DFT results

W3Ru (Fm-3m)
functional: WC
DOS within ~0.2 eV of E_F: 1.088 states/eV per atom
⟨v_F⟩: 3.957 10⁵ m/s

ordered Sc₃Si₀.₅Ge₀.₅C (Fm3̄m), -1.6% biaxial strain in the (001) plane
functional: r2SCAN
DOS within ~0.2 eV of E_F: 0.438 states/eV per atom
ΔE vs. the undeformed cell: 8.352 meV atom⁻¹
⟨σ_∥⟩ (tension positive): -5.020 GPa